At the ωB97X-D3(BJ) level, gaseous TiCl3(hfac)⁺ (doublet, cation of: trichloro(hexafluoroacetylacetonato)titanium) shows a distance from the Ti centre to the nearest ligand Cl atom of 2.107 Å, a longest Ti(center)–Cl(ligand) distance of 2.299 Å, a distance from the Ti centre to the nearest ligand O atom of 1.891 Å, a longest Ti(center)–O(ligand) distance of 1.899 Å, a θ_min(Cl–Ti–Cl) of 67 degrees and a largest Cl–Ti–Cl bond angle of 112 degrees.